Computed values

Compound, Symmetry, System, Theory, Remark, Result
B-tantalum pentoxide, -, Pb replacing Ta (Pb_Ta), r2SCAN with HSE06 band edges + a polaron self-interaction correction, a charge may not be stable; such peaks were too low in GaN; this method missed its lab check on levels, PL band maximum ħω_max for radiative capture of a CBM electron in charge state 0 2.52 eV
gaseous LuBr3, -, name: lutetium tribromide, ωB97M-V without VV10//ωB97X-D3(BJ), -, magnitude of the dipole moment 0.00 D
V_O in low-density a-InGaZnO4 (5.24 g/cm³), -, "sample-averaged, Fermi level at the conduction band minimum (n-type limit), ½O2 reference", HISS, a learned potential made the glass; not checked against measurements, "E_f + E_m (lowest formation energy, long-range migration barrier), q = +2 5.10 eV"
the reaction MoOCl4* + Al* → MoOCl3* + AlCl* on Mo(321), -, -, harmonic transition-state theory on optB88-vdW//rev-vdW-DF2, "the same calculation in rev-vdW-DF2 missed its lab check on barriers; the path may rise further; only an estimate, as no saddle converged; further bonds break past the saddle", "log10 k_fwd (s⁻¹ per site, unit coverages) at 200 °C 10.1; log10 k_fwd (s⁻¹ per site, unit coverages) at 300 °C 10.5; log10 k_fwd (s⁻¹ per site, unit coverages) at 400 °C 10.8; log10 k_b (s⁻¹ per site, unit coverages) at 300 °C 0.2"
SiCl2I2 on the Ru/Si-terminated CsCl-type RuSi(110) surface, -, -, rev-vdW-DF2, "this method missed its lab check on binding energies; some starts fell apart, so it may be short-lived", "harmonic ΔG_ads at 200 °C, 10 Pa 0.25 eV; harmonic ΔG_ads at 300 °C, 10 Pa 0.51 eV; harmonic ΔG_ads at 400 °C, 10 Pa 0.77 eV"
gaseous ZnMe(hmds), -, name: (bis(trimethylsilyl)amido)(methyl)zinc, ωB97M-V without VV10//ωB97X-D3(BJ), not checked against measurements, static isotropic electronic polarizability α_iso 24.8 Å^3
"thermal ALD of TiSi2 on Si-terminated C54-TiSi2(111) from Ti(N(CH3)2)4, then SiHCl3, then H2", -, "doses: 10 Pa for 2 s then 100 Pa for 10 s then 100 Pa for 10 s, with 5 s purges", a mean-field microkinetic model on optB88-vdW//rev-vdW-DF2 (worse than guessing on published processes), "this model missed its lab check; growth from the precursor alone may be false; the model has no sink for the precursor's carbon, so any that stays limits growth; saturation is unsure, as dense layers rebuild the surface; no growth of TiSi2, with solid C favoured; that may be false, as this functional puts deposition too far uphill", net Si GPC at 100 °C 0.00 atoms/nm²; net Ti GPC at 100 °C 0.00 atoms/nm²
TaPt3, #59, "DFT-r2SCAN optimised structure, a_0 < c_0 < b_0", HSE06, -, average Fermi velocity 5.67 ×10⁵ m/s
hydroxylated m-ZrO2(-111) at a bridging OH coverage of 4.5 nm⁻², -, "Si atom (in Cl2HSi; bonded to H and 2 Cl, and to 2 O of the surface) of reacted SiHCl3 (split into Cl2HSi (on O and Zr) and Cl (on Zr)), surface concentration Γ = 0.75 nm⁻²", PBEsol ΔSCF on r2SCAN+rVV10 geometries, not checked against measurements; other products may be lower, Si 2p3/2 core-electron binding energy shift (ΔCEBE) from Si attached to H and 3 Cl in gaseous SiHCl3 -2.53 eV
gas-phase reaction SbH2(NHMe) → SbH + MeNH2, -, -, transition-state theory on PBE0-D3(BJ), not checked against measurements; the products need a change of spin, log10[k∞(200 °C)/s⁻¹] -5.9; log10[k∞(300 °C)/s⁻¹] -2.5; log10[k∞(400 °C)/s⁻¹] -0.2
"amorphous Si2N2O with 1.7 NH2, 3.4 OH and 3.4 NH per nm²", -, "reaction O-H* + SiH3Me → O-SiH2Me* + H2 (SiH3Me = methylsilane), 1.18 nm² cell, gas at 10 Pa", transition-state theory on optB88-vdW//r2SCAN+rVV10, r2SCAN+rVV10 missed its lab check on sticking probabilities; its edge-sharing tetrahedra may be unusually reactive; one patch of a glass that a learned potential made; the slab has a lower form, "Arrhenius activation energy of the surface reaction starting from the adsorbed state at 250 °C 1.28 eV; common logarithm of the forward reaction rate coefficient (per second, from the adsorbed state) at 250 °C -1.0; log10 of the rate constant of the reverse reaction in s⁻¹ at 250 °C -7.8; log10 of the reactive sticking coefficient at 250 °C -12.5"
decomposition of Al(CH3CH(CH2)CH3)2* to Al(CH3CH(CH2)CH3)* and CH3CH(CH2)CH3* on the Al/Sc-terminated (111) surface of Al3Sc, -, -, harmonic transition-state theory on RPBE//rev-vdW-DF2, -, "log10 of the forward rate constant in s⁻¹ at 200 °C 4.5; log10 of the forward rate constant in s⁻¹ at 300 °C 6.0; log10 of the forward rate constant in s⁻¹ at 400 °C 7.1; log10 k_b (s⁻¹ per site, unit coverages) at 300 °C 7.2"
m-hafnium oxide, -, "diffusion of interstitial Cr, path: the lowest for long-range travel along one line, charge +3", PBEsol, a rival form or path lies close; the supercell may bias an open shell's anisotropy; not checked against measurements, strain derivative of the migration barrier for biaxial strain in the (001) plane (tensile positive) -160 meV/%; strain coefficient of the migration energy under uniaxial tension along [100] -26 meV/%
dissociation of Ru(C6H6)⁺ into Ru⁺ and C6H6 in the gas phase, -, -, ωB97M-V//ωB97X-D3(BJ), "not checked against measurements; unsure, as CCSD(T) disagrees; an atom's spin-orbit lowering may be too small", energy change on dissociation at 0 K 2.64 eV
gaseous Cu(dmap), -, dmap: 1-dimethylamino-2-propoxo, ωB97M-V//PBE0-D3(BJ), -, spin multiplicity of the ground state 1
"face-centered cubic Ir(100) with randomly deposited, annealed O at an areal density of 14.4 atoms/nm²", -, "configurational average (2 samples), supercell area A = 118 Å²", r2SCAN, -, mean Ir–O bond distance across the interface between added atoms and substrate 1.98 Å